Relaxed structures from a DFT study of interstitial O near the interface of orthorhombic Hf0.5Zr0.5O2(100) on amorphous SiO2

They can include metastable forms and reference structures, such as a clean host or a free molecule. Learned potentials proposed many of the starting structures, and made any amorphous part.

A periodic cell (Hf25O175Si37Zr25), relaxed in r2SCAN:
262
Lattice="11.3069 0 0 0.0483 11.343 0 0 0 25.8547" pbc="T T T"
O 9.688 7.988 0.002
O 11.173 10.273 0.042
O 2.878 6.008 0.15
O 6.723 1.074 0.159
O 4.957 7.647 0.215
O 7.272 8.847 0.25
O 9.302 1.88 0.272
O 0.35 6.783 0.306
O 4.883 4.124 0.394
O 2.436 10.912 0.365
Zr 9.113 4.12 0.94
Hf 1.098 4.977 0.948
Zr 2.413 1.841 0.962
Hf 3.56 9.296 1.033
Zr 11.292 8.605 1.193
Zr 4.644 5.845 1.294
Zr 6.83 10.697 1.267
Hf 10.458 0.617 1.437
Hf 5.908 2.783 1.352
Hf 8.231 7.4 1.395
O 8.792 10.748 1.739
O 4.25 1.605 1.776
O 10.917 3.683 1.818
O 6.596 6.204 1.855
O 1.868 8.447 1.861
O 7.684 3.327 2.423
O 2.024 3.415 2.443
O 5.309 10.091 2.387
O 0.932 1.093 2.459
O 8.897 5.612 2.579
O 4.17 7.911 2.631
O 9.906 7.932 2.557
O 6.479 1.027 2.744
O 3.194 5.589 2.653
O 11.033 10.241 2.683
O 0.695 6.132 2.924
O 5.286 4.045 2.997
O 7.481 8.687 2.953
O 3.006 10.735 3.021
O 9.779 1.627 3.107
Zr 4.589 0.517 3.615
Zr 0.255 2.861 3.619
Zr 7.062 5.125 3.647
Zr 2.428 7.344 3.608
Zr 9.264 9.71 3.717
Hf 5.648 8.604 3.944
Hf 7.94 1.824 4.021
Hf 3.432 4.088 4.019
Hf 10.308 6.309 4.014
Hf 1.254 10.893 3.979
O 3.496 2 4.449
O 10.33 4.252 4.51
O 5.824 6.546 4.469
O 1.223 8.799 4.477
O 8.088 11.111 4.523
O 0.504 1.292 5.027
O 5.072 10.348 5.019
O 7.293 3.573 5.062
O 2.753 5.825 5.119
O 9.566 8.103 5.053
O 1.682 3.558 5.231
O 8.466 5.842 5.223
O 3.92 8.105 5.212
O 6.187 1.315 5.346
O 10.704 10.399 5.266
O 4.687 4.266 5.717
O 0.183 6.532 5.718
O 6.958 8.817 5.666
O 2.482 11.091 5.705
O 9.157 2.034 5.757
Zr 2.316 1.803 6.291
Zr 9.097 4.099 6.309
Zr 4.576 6.379 6.269
Zr 0.061 8.653 6.26
Zr 6.852 10.901 6.294
Hf 10.36 0.653 6.609
Hf 1.361 5.128 6.639
Hf 8.12 7.44 6.593
Hf 3.671 9.683 6.601
Hf 5.863 2.905 6.671
O 10.954 3.972 7.141
O 6.427 6.244 7.134
O 1.926 8.583 7.101
O 4.15 1.765 7.173
O 8.673 10.854 7.179
O 0.823 1.144 7.589
O 9.893 7.975 7.64
O 5.397 10.251 7.648
O 7.62 3.466 7.739
O 3.136 5.659 7.694
O 4.311 7.958 7.779
O 11.026 10.246 7.82
O 8.78 5.714 7.858
O 6.531 1.186 8
O 2.012 3.409 7.955
O 0.746 6.242 8.341
O 7.512 8.582 8.323
O 9.77 1.78 8.416
O 3.062 10.862 8.365
O 5.238 3.993 8.45
Zr 2.464 7.421 8.806
Zr 0.183 2.919 8.939
Zr 6.918 5.271 8.945
Zr 9.217 9.766 8.906
Zr 4.744 0.666 8.954
Hf 1.213 10.848 9.132
Hf 10.204 6.472 9.186
Hf 5.736 8.716 9.335
Hf 7.94 1.953 9.364
Hf 3.428 4.119 9.379
O 1.123 8.767 9.597
O 10.345 4.403 9.815
O 5.66 6.661 9.796
O 3.557 2.003 10.009
O 8.3 11.306 9.994
O 0.678 1.277 10.09
O 3.695 8.608 10.096
O 9.606 8.19 10.241
O 5.298 10.54 10.219
O 2.819 5.933 10.322
O 7.322 3.739 10.431
O 8.425 6.009 10.412
O 10.718 10.44 10.37
O 1.637 3.615 10.631
O 6.239 1.506 10.697
O 11.332 6.601 11.024
O 7.1 8.967 10.983
O 9.208 2.233 11.119
O 4.689 4.267 11.113
O 2.178 10.909 11.127
O 4.332 8.385 11.374
Zr 0.146 8.72 11.436
Zr 2.192 1.617 11.495
Zr 9.087 4.296 11.48
Hf 9.99 0.44 11.692
Zr 4.535 6.292 11.706
Zr 6.752 10.961 11.719
Hf 1.21 5.306 11.869
Hf 8.252 7.549 11.888
Hf 5.997 3.045 12.147
O 6.495 6.236 12.275
O 1.835 8.377 12.338
O 10.915 3.982 12.503
Hf 3.199 9.807 12.533
O 0.29 1.486 12.605
O 8.473 11.16 12.638
O 2.921 5.834 12.882
O 9.912 8.212 12.886
O 3.436 0.774 13.001
O 8.919 5.766 13.012
O 10.982 10.363 12.977
O 6.065 1.26 13.177
O 5.203 10.33 13.19
O 1.945 3.238 13.265
O 7.633 3.71 13.261
Si 0.32 2.869 13.414
O 4.553 3.388 13.593
O 4.715 7.314 13.621
O 7.348 8.166 13.623
O 0.755 5.835 13.826
Si 6.262 7.019 13.777
Si 4.82 0.464 13.852
Si 10.331 9.304 14.035
Si 8.072 5.019 14.2
Si 3.185 3.492 14.407
Si 2.227 6.113 14.398
O 2.674 9.881 14.431
O 6.777 5.832 14.779
O 11.112 2.689 14.879
O 0.265 8.738 14.884
O 9.17 9.606 15.123
O 2.885 4.861 15.2
O 2.43 7.401 15.329
Si 1.807 8.896 15.352
O 4.775 0.646 15.47
O 2.879 2.321 15.488
O 9.018 4.845 15.495
O 0.364 0.274 16.005
Si 11.114 1.774 16.208
Si 4.101 1.809 16.413
O 9.518 7.339 16.445
O 9.553 1.622 16.588
O 5.072 3.115 16.578
Si 9.16 8.924 16.609
Si 9.521 5.751 16.759
O 1.668 9.495 16.87
O 10.937 5.1 17.208
Si 0.445 10.502 17.213
O 0.606 2.649 17.308
O 7.52 3.022 17.384
O 7.717 9.096 17.378
O 10.338 9.707 17.423
Si 6.055 3.527 17.797
O 3.642 1.39 17.916
Si 8.77 2.16 17.887
O 8.627 5.521 18.068
Si 11.175 3.806 18.17
O 6.096 5.101 18.191
O 0.619 0.069 18.538
O 8.247 0.88 18.702
O 9.803 3.101 18.72
Si 7.059 8.869 18.869
Si 7.359 5.768 19.001
O 5.578 2.674 19.086
O 5.454 9.014 19.183
O 7.327 7.341 19.278
Si 4.24 1.818 19.385
O 0.773 4.241 19.41
O 1.315 6.861 19.696
O 7.787 9.909 19.867
O 0.648 9.368 19.991
Si 0.293 10.926 20.035
Si 8.512 11.335 20.025
O 4.661 0.485 20.165
O 10.051 11.1 20.348
O 3.311 2.655 20.435
O 7.52 5.036 20.43
Si 1.214 5.406 20.406
O 3.12 8.681 20.467
Si 1.576 8.209 20.563
Si 4.725 8.759 20.631
O 2.681 5.112 20.987
O 1.033 0.429 21.14
O 5.122 4.348 21.209
O 7.886 0.832 21.251
O 5.252 7.409 21.356
Si 3.613 3.903 21.464
Si 4.687 0.122 21.749
Si 6.627 4.596 21.701
O 0.202 5.506 21.671
O 5.12 9.906 21.714
O 1.031 7.954 22.074
O 7.248 3.228 22.269
O 3.266 0.332 22.426
Si 7.214 1.634 22.44
Si 1.704 0.636 22.579
O 5.709 1.064 22.577
O 6.545 5.739 22.85
Si 0.453 6.625 22.824
Si 5.507 6.988 22.902
O 1.437 2.13 23.148
O 3.43 3.662 23.061
O 4.121 6.653 23.651
O 10.403 6.769 23.68
O 1.187 10.922 23.679
O 8.081 1.362 23.786
O 1.632 6.223 23.837
O 6.209 8.193 23.75
Si 2.538 2.844 24.144
Si 2.849 6.938 24.65
O 3.323 1.722 24.983
O 2.687 8.472 25.134
Si 5.896 8.673 25.243
Si 7.923 1.9 25.277
Si 10.197 6.444 25.269
Si 1.122 11.103 25.267
O 1.883 3.584 25.489
O 10.691 4.798 25.52
O 7.439 3.406 25.626
O 5.218 10.101 25.61
O 0.586 1.232 25.787
O 8.644 5.9 25.813

A periodic cell (Hf25O175Si37Zr25), relaxed in r2SCAN:
262
Lattice="11.3069 0 0 0.0483 11.343 0 0 0 25.8547" pbc="T T T"
O 9.696 7.998 -0.002
O 11.193 10.277 0.033
O 6.744 1.08 0.15
O 2.877 6.007 0.156
O 4.952 7.653 0.215
O 7.274 8.843 0.235
O 9.319 1.908 0.299
O 0.355 6.789 0.301
O 4.878 4.12 0.394
O 2.456 10.921 0.358
Zr 2.431 1.853 0.946
Hf 1.099 4.984 0.947
Zr 9.122 4.139 0.958
Hf 3.57 9.3 1.037
Zr 11.308 8.611 1.186
Zr 4.655 5.845 1.289
Zr 6.849 10.7 1.256
Hf 10.479 0.622 1.435
Hf 5.922 2.793 1.36
Hf 8.241 7.412 1.395
O 8.812 10.751 1.729
O 4.266 1.602 1.757
O 10.928 3.704 1.83
O 6.607 6.206 1.847
O 1.879 8.454 1.866
O 7.704 3.334 2.432
O 2.042 3.43 2.432
O 5.331 10.099 2.38
O 0.956 1.104 2.451
O 8.908 5.628 2.586
O 4.179 7.932 2.644
O 9.925 7.939 2.554
O 6.502 1.035 2.735
O 3.222 5.604 2.666
O 11.055 10.248 2.681
O 0.716 6.145 2.927
O 5.302 4.048 2.993
O 7.499 8.697 2.95
O 3.028 10.738 3.016
O 9.807 1.631 3.107
Zr 4.615 0.524 3.608
Zr 0.279 2.874 3.619
Zr 2.443 7.35 3.616
Zr 7.075 5.136 3.653
Zr 9.29 9.711 3.72
Hf 5.668 8.612 3.948
Hf 7.969 1.832 4.017
Hf 3.445 4.101 4.023
Hf 10.326 6.319 4.019
Hf 1.278 10.902 3.973
O 3.515 2.011 4.436
O 10.353 4.261 4.511
O 5.84 6.556 4.46
O 1.261 8.813 4.49
O 8.118 11.118 4.518
O 0.532 1.303 5.022
O 5.091 10.357 5.016
O 7.317 3.578 5.054
O 2.77 5.841 5.134
O 9.591 8.113 5.057
O 1.701 3.58 5.239
O 8.49 5.851 5.226
O 3.958 8.109 5.245
O 6.209 1.312 5.323
O 10.738 10.404 5.268
O 4.71 4.283 5.699
O 0.205 6.543 5.72
O 6.985 8.829 5.663
O 2.498 11.106 5.701
O 9.196 2.04 5.756
Zr 2.334 1.825 6.282
Zr 9.132 4.11 6.312
Zr 4.591 6.379 6.281
Zr 0.102 8.656 6.274
Zr 6.889 10.909 6.284
Hf 10.407 0.659 6.603
Hf 5.892 2.907 6.643
Hf 8.143 7.449 6.601
Hf 3.678 9.707 6.6
Hf 1.388 5.167 6.676
O 6.446 6.255 7.104
O 1.955 8.583 7.125
O 4.168 1.758 7.158
O 10.978 4.01 7.172
O 8.716 10.877 7.176
O 0.862 1.164 7.59
O 9.921 7.977 7.645
O 5.424 10.275 7.644
O 7.652 3.452 7.703
O 3.18 5.693 7.724
O 4.308 8.025 7.848
O 11.077 10.247 7.826
O 8.783 5.721 7.867
O 6.564 1.179 7.964
O 2.031 3.435 7.962
O 7.543 8.626 8.314
O 9.829 1.778 8.424
O 5.248 3.972 8.381
O 0.777 6.296 8.356
O 3.095 10.852 8.363
Zr 4.765 0.686 8.94
Zr 6.903 5.268 8.937
Zr 2.538 7.488 8.894
Zr 9.267 9.762 8.884
Zr 0.232 2.918 8.976
Hf 10.229 6.45 9.191
Hf 1.261 10.868 9.165
Hf 7.998 1.941 9.304
Hf 5.722 8.779 9.283
Hf 3.454 4.109 9.371
O 5.74 6.735 9.668
O 1.22 8.793 9.653
O 10.342 4.39 9.837
O 3.59 2.034 9.998
O 8.356 11.302 9.995
O 0.743 1.276 10.101
O 9.628 8.184 10.243
O 2.738 5.883 10.306
O 5.191 10.538 10.258
O 7.358 3.701 10.351
O 8.415 6.007 10.417
O 10.759 10.418 10.372
O 3.911 8.292 10.53
O 6.263 1.477 10.586
O 1.645 3.595 10.696
O 4.905 4.542 10.885
O 0.031 6.574 11.042
O 7.053 9.008 10.953
O 9.186 2.232 11.147
O 2.273 10.861 11.11
Zr 9.055 4.312 11.488
Zr 4.45 6.529 11.46
Zr 0.177 8.698 11.467
Zr 2.257 1.569 11.596
Hf 9.967 0.415 11.667
Zr 6.757 10.977 11.701
Hf 8.248 7.596 11.848
Hf 5.937 3.047 11.89
Hf 1.246 5.291 11.887
O 6.39 6.503 12.15
O 3.898 2.915 12.34
O 1.876 8.28 12.316
O 10.837 4.01 12.546
Hf 3.348 9.64 12.462
O 0.255 1.471 12.564
O 8.457 11.172 12.649
O 3.062 5.759 12.922
O 9.911 8.19 12.896
O 8.754 5.82 13.004
O 10.979 10.339 12.97
O 3.354 0.579 13.094
O 5.977 1.331 13.089
O 7.346 3.85 13.177
O 4.606 7.818 13.224
O 5.298 10.352 13.176
Si 0.126 2.812 13.427
O 1.723 3.203 13.5
Si 6.108 7.324 13.584
O 7.328 8.331 13.573
O 4.26 3.202 13.738
Si 4.812 0.462 13.824
O 0.808 5.868 13.801
Si 10.343 9.282 14.041
Si 7.739 5.169 14.115
O 2.715 9.791 14.335
Si 2.281 6.091 14.379
Si 2.869 3.407 14.65
O 6.428 6.056 14.595
O 10.751 2.521 14.819
O 0.292 8.683 14.854
O 9.206 9.626 15.141
O 2.773 4.84 15.327
O 2.522 7.377 15.301
Si 1.846 8.855 15.288
O 4.78 0.657 15.45
O 8.597 4.955 15.469
O 2.729 2.21 15.7
O 0.273 0.212 15.981
Si 10.908 1.663 16.187
O 9.43 7.34 16.406
Si 4.083 1.732 16.46
O 4.954 3.123 16.552
Si 9.154 8.932 16.62
O 9.394 1.417 16.681
Si 9.33 5.753 16.686
O 1.715 9.479 16.797
O 10.732 4.996 16.992
O 0.413 2.605 17.226
Si 0.476 10.446 17.183
O 7.42 3.028 17.282
O 7.721 9.14 17.407
O 10.383 9.632 17.438
Si 5.979 3.576 17.732
Si 8.597 2.125 17.89
O 3.744 1.264 17.971
Si 10.995 3.793 18.063
O 6.044 5.155 18.099
O 8.582 5.554 18.09
O 0.793 11.333 18.505
O 9.652 3.085 18.672
O 7.95 0.96 18.784
Si 7.032 8.898 18.887
Si 7.282 5.789 18.98
O 5.538 2.778 19.062
O 5.426 9.071 19.2
O 0.586 4.319 19.276
O 7.249 7.358 19.275
Si 4.298 1.811 19.415
O 1.22 6.888 19.664
O 7.785 9.902 19.903
Si 8.39 0.025 20.024
Si 0.268 10.949 19.986
O 0.522 9.372 20.076
O 10.021 11.258 20.096
O 4.85 0.562 20.247
Si 1.099 5.411 20.326
O 3.282 2.608 20.41
O 7.417 5.019 20.387
O 3.053 8.694 20.398
Si 1.511 8.217 20.555
Si 4.655 8.772 20.621
O 2.57 5.049 20.853
O 0.954 0.439 21.139
O 5.02 4.385 21.182
O 5.18 7.417 21.343
O 7.92 0.762 21.354
Si 3.521 3.893 21.411
O 0.153 5.498 21.645
Si 6.534 4.58 21.666
O 5.006 9.893 21.744
Si 4.697 0.131 21.806
O 1.049 7.916 22.081
O 7.131 3.19 22.208
O 3.237 0.426 22.356
Si 7.205 1.611 22.485
Si 1.667 0.656 22.558
O 5.74 0.966 22.717
O 6.492 5.728 22.813
Si 0.444 6.594 22.816
Si 5.467 6.988 22.885
O 3.336 3.684 23.012
O 1.368 2.136 23.143
O 4.092 6.652 23.649
O 10.397 6.76 23.675
O 6.189 8.18 23.737
O 1.216 10.921 23.669
O 8.135 1.447 23.801
O 1.616 6.189 23.84
Si 2.484 2.856 24.122
Si 2.824 6.931 24.652
O 3.295 1.737 24.941
O 2.666 8.466 25.138
Si 5.894 8.67 25.234
Si 7.945 1.929 25.302
Si 10.198 6.451 25.269
Si 1.143 11.106 25.258
O 1.865 3.592 25.48
O 10.691 4.805 25.525
O 5.221 10.101 25.599
O 7.442 3.428 25.653
O 0.598 1.232 25.779
O 8.648 5.911 25.816

A periodic cell (Hf25O175Si37Zr25), relaxed in r2SCAN:
262
Lattice="11.3069 0 0 0.0483 11.343 0 0 0 25.8547" pbc="T T T"
O 9.686 7.987 0.007
O 11.181 10.268 0.036
O 6.725 1.067 0.155
O 2.877 6.004 0.158
O 4.951 7.646 0.231
O 9.303 1.873 0.271
O 0.345 6.778 0.312
O 7.267 8.839 0.256
O 4.88 4.115 0.393
O 2.439 10.912 0.373
Zr 9.111 4.117 0.939
Hf 1.095 4.969 0.939
Zr 2.418 1.838 0.958
Hf 3.559 9.298 1.056
Zr 11.295 8.603 1.192
Zr 4.646 5.835 1.297
Zr 6.833 10.694 1.27
Hf 10.462 0.61 1.435
Hf 5.91 2.776 1.352
Hf 8.232 7.397 1.401
O 8.797 10.738 1.738
O 4.252 1.596 1.776
O 10.917 3.681 1.816
O 6.597 6.195 1.854
O 1.866 8.441 1.872
O 7.687 3.321 2.42
O 2.027 3.415 2.435
O 5.319 10.085 2.4
O 0.936 1.091 2.459
O 8.898 5.609 2.581
O 9.912 7.927 2.561
O 6.484 1.023 2.739
O 3.204 5.588 2.663
O 4.163 7.917 2.657
O 11.039 10.236 2.684
O 0.699 6.126 2.931
O 5.287 4.036 2.996
O 7.485 8.672 2.967
O 3.011 10.727 3.024
O 9.784 1.621 3.104
Zr 4.598 0.512 3.619
Zr 0.261 2.859 3.615
Zr 7.062 5.12 3.649
Zr 2.423 7.333 3.62
Zr 9.27 9.7 3.724
Hf 7.947 1.817 4.015
Hf 3.429 4.086 4.021
Hf 10.307 6.305 4.015
Hf 5.65 8.593 3.961
Hf 1.258 10.889 3.981
O 3.493 1.994 4.449
O 10.325 4.243 4.505
O 5.825 6.535 4.469
O 1.242 8.798 4.494
O 8.088 11.104 4.519
O 0.508 1.289 5.029
O 5.067 10.342 5.03
O 7.294 3.562 5.058
O 2.755 5.822 5.129
O 9.57 8.098 5.06
O 1.677 3.566 5.227
O 8.469 5.836 5.226
O 6.178 1.303 5.33
O 3.943 8.089 5.26
O 10.716 10.388 5.267
O 4.685 4.259 5.715
O 0.186 6.528 5.715
O 6.959 8.814 5.679
O 2.48 11.088 5.713
O 9.164 2.021 5.751
Zr 2.309 1.812 6.284
Zr 9.11 4.088 6.298
Zr 4.575 6.358 6.29
Zr 0.077 8.638 6.274
Zr 6.851 10.897 6.291
Hf 10.365 0.638 6.607
Hf 8.119 7.435 6.601
Hf 3.657 9.687 6.615
Hf 5.863 2.888 6.661
Hf 1.371 5.148 6.665
O 10.955 3.979 7.149
O 6.431 6.237 7.124
O 1.938 8.565 7.125
O 4.141 1.75 7.18
O 8.678 10.838 7.164
O 0.827 1.137 7.597
O 9.888 7.965 7.646
O 7.631 3.44 7.725
O 3.151 5.669 7.707
O 5.404 10.248 7.669
O 11.032 10.226 7.82
O 1.998 3.401 7.932
O 8.786 5.7 7.857
O 4.302 7.981 7.866
O 6.529 1.17 7.975
O 0.75 6.279 8.344
O 7.504 8.574 8.348
O 9.764 1.756 8.41
O 5.248 3.972 8.423
O 3.063 10.825 8.373
Zr 0.178 2.902 8.942
Zr 6.959 5.226 8.918
Zr 2.511 7.466 8.895
Zr 9.21 9.748 8.89
Zr 4.749 0.653 8.962
Hf 1.211 10.851 9.136
Hf 10.214 6.454 9.19
Hf 3.431 4.055 9.349
Hf 5.687 8.727 9.324
Hf 7.933 1.927 9.351
O 1.18 8.788 9.636
O 10.323 4.385 9.8
O 5.756 6.633 9.758
O 3.522 1.978 9.972
O 8.243 11.269 9.959
O 0.617 1.248 10.111
O 9.577 8.169 10.246
O 2.737 5.838 10.266
O 5.161 10.493 10.276
O 7.316 3.715 10.425
O 8.401 5.985 10.432
O 10.695 10.414 10.361
O 3.869 8.232 10.499
O 6.188 1.495 10.648
O 1.608 3.567 10.62
O 11.33 6.573 11.023
O 6.982 8.929 11.034
O 9.196 2.211 11.105
O 4.658 4.285 11.055
O 2.209 10.891 11.08
Zr 4.462 6.427 11.433
Zr 0.115 8.701 11.444
Zr 2.179 1.588 11.495
Zr 9.086 4.276 11.477
Hf 10.008 0.436 11.684
Zr 6.729 10.986 11.709
Hf 1.252 5.293 11.857
Hf 8.208 7.537 11.883
Hf 5.966 3.096 12.125
O 1.798 8.355 12.316
O 6.296 6.214 12.387
Hf 3.283 9.686 12.399
O 10.908 3.989 12.495
O 0.29 1.489 12.629
O 8.464 11.149 12.6
O 3.01 5.894 12.86
O 4.506 7.976 12.878
O 9.871 8.214 12.878
O 3.445 0.853 12.963
O 8.862 5.765 12.997
O 10.961 10.36 12.961
O 6.07 1.312 13.14
O 1.943 3.28 13.248
O 5.223 10.402 13.165
O 7.641 3.689 13.26
Si 0.325 2.888 13.412
O 4.557 3.413 13.585
O 7.37 8.108 13.652
Si 4.811 0.522 13.814
O 0.796 5.835 13.784
Si 6.305 6.963 13.872
Si 10.302 9.31 14.022
Si 8.094 4.977 14.212
O 4.779 7.476 14.232
O 2.685 9.873 14.281
Si 3.187 3.525 14.39
Si 2.262 6.142 14.356
O 11.125 2.732 14.884
O 6.809 5.77 14.851
O 0.255 8.764 14.852
O 9.158 9.615 15.124
O 2.907 4.898 15.179
O 2.4 7.43 15.291
Si 1.815 8.936 15.258
O 4.769 0.695 15.436
O 2.867 2.361 15.476
O 9.083 4.84 15.477
O 0.357 0.309 15.983
Si 11.106 1.804 16.202
Si 4.094 1.844 16.392
O 9.542 7.346 16.433
O 9.543 1.65 16.573
O 5.056 3.156 16.567
Si 9.186 8.932 16.61
Si 9.54 5.76 16.754
O 1.719 9.555 16.772
O 10.947 5.116 17.238
Si 0.484 10.522 17.171
O 0.594 2.655 17.323
O 7.508 3.058 17.354
O 7.752 9.1 17.395
O 10.384 9.712 17.397
Si 6.045 3.56 17.783
O 3.646 1.41 17.894
Si 8.748 2.185 17.867
O 8.613 5.539 18.041
Si 11.165 3.81 18.187
O 6.088 5.131 18.193
O 0.691 0.05 18.516
O 8.205 0.907 18.674
O 9.78 3.115 18.716
Si 7.074 8.879 18.879
Si 7.363 5.785 18.999
O 5.579 2.695 19.068
O 5.463 9.006 19.175
O 7.353 7.356 19.301
Si 4.246 1.831 19.363
O 0.758 4.227 19.437
O 1.305 6.852 19.698
O 7.777 9.941 19.871
Si 8.465 0.024 19.996
O 0.629 9.356 19.99
Si 0.31 10.923 20.002
O 4.671 0.494 20.138
O 10.063 11.134 20.254
O 3.317 2.66 20.42
O 7.524 5.038 20.42
Si 1.21 5.401 20.418
O 3.113 8.682 20.442
Si 1.571 8.205 20.557
Si 4.718 8.758 20.617
O 2.681 5.112 20.989
O 1.028 0.412 21.135
O 7.935 0.869 21.239
O 5.125 4.352 21.205
O 5.235 7.412 21.358
Si 3.616 3.902 21.457
Si 4.694 0.131 21.722
Si 6.629 4.605 21.695
O 0.203 5.506 21.686
O 5.11 9.911 21.694
O 1.041 7.953 22.075
O 7.251 3.242 22.274
O 3.275 0.354 22.403
Si 7.231 1.645 22.428
O 5.731 1.06 22.544
Si 1.709 0.632 22.568
O 6.545 5.752 22.841
Si 0.457 6.631 22.831
Si 5.499 6.993 22.903
O 1.434 2.124 23.139
O 3.432 3.653 23.053
O 4.12 6.651 23.661
O 10.405 6.779 23.684
O 1.211 10.917 23.678
O 8.084 1.365 23.781
O 1.631 6.228 23.849
O 6.194 8.2 23.756
Si 2.536 2.838 24.136
Si 2.849 6.94 24.661
O 3.32 1.716 24.976
O 2.685 8.472 25.149
Si 7.925 1.895 25.275
Si 10.194 6.444 25.271
Si 5.888 8.67 25.254
Si 1.132 11.099 25.265
O 1.882 3.58 25.479
O 10.689 4.795 25.514
O 7.44 3.402 25.626
O 5.213 10.098 25.625
O 0.59 1.226 25.784
O 8.643 5.898 25.814
